Calculated properties

compound  space group  case  functional  remark  result
strontium monoxide  P-3m1  (01-12) slab  r²SCAN  on (01−12), C next to Sr, H to O and Sr  Ea(CH4(g) dissociative adsorption, r2SCAN) 0.29 eV; ETS for CH4 dissociation in r2SCAN 0.29 eV
MgSc7In23TcS48  R3  -  HSE  -  calculated band-gap energy 1.96 eV
tetragonal SrSnO3  I4/mcm  -  derived from HSE06, and from the study of doping limits (r2SCAN, against HSE06's band edges)  -  doping-limit window width 3.41 eV
FeSb2  Pnnm  -  r²SCAN  -  maximum on-site magnetic moment 2.16 μB; magnetization 0.08 T; absolute spin polarisation at the Fermi level 21 %; energy gain of the FM state over the most stable alternative spin configuration -17 meV per magnetic atom
Ge23N32Te  R-3m  -  r2SCANh  -  V/N 10.0 A^3/atom
thallium fluorosilicate  P-3m1  -  r²SCAN  -  elastic shear modulus 9.3 GPa; E-modulus 25.3 GPa
ordered Li2Hg0.5Cd1.5S3  P42cm  -  HSE  -  calculated band-gap energy 2.43 eV
V2SiO4  Pnma  -  r2SCAN+U  -  compression modulus 143 GPa